Simulation summary

| Compound | Symmetry | Case | Theory | Remark | Magnetization M [Bohr magnetons per atom] |
|---|---|---|---|---|---|
| Fe₂PdPtTe₈ | C2/m | +2% equibiaxial strain in (001), other strain components zero | v2-sregTM | - | 0.17 |
| Co₈Fe₂NbW | P4̄m2 | (100) in-plane biaxial strain of +2.25% | N12 | - | 0.94 |
| CoAuAgIn | I-4m2 | at 1.5 GPa | r²SCAN+rVV10 | doubtful | 0.00 |
| Co₂NiTi | P4/mmm | under 2.5 GPa | DFT-LDA | - | 0.26 |
| Ba2UCuO6 | I4/m | - | PBEsol+SOC | - | 0.10 |
| Cu₂Gd₂In | P4/mbm | - | hybrid DFT (HSE06) | - | 3.07 |
| CrO₄Rb₃ | I4̄2m | in the unit cell of K₃CrO₄ | MGGAC | - | 0.12 |
| GeMnTa | P6̄2m | - | DFT-LDA | - | 0.19 |
| Fe₃GaN | Cmcm | (001) in-plane biaxial strain of +1.5% | DFT (PBEsol) | - | 0.89 |
| ClHMnO | Cmc2₁ | - | SOGGA11 | - | 0.00 |
| Br₆CsOs | R3̄m | under 1 GPa | DFT (r2SCAN) | - | 0.38 |
| MnNF | Pmn21 | at 2 GPa | hybrid DFT (HSE06) | - | 0.00 |
| C₆Mn₂₃ | Fm3̄m | - | DFT (r2SCAN) | doubtful | 1.07 |
| C36H22Br3N10 | P-1 | at 0.5 GPa | DFT-LDA | - | 0.00 |
| Cr₂InO₆Ta | R3 | - | DFT (r2SCAN) | - | 0.20 |
| Ba3SrMn2O6 | C2 | on the lattice of Ba3SrCu2O6 | DFT (PBEsol) | - | 0.58 |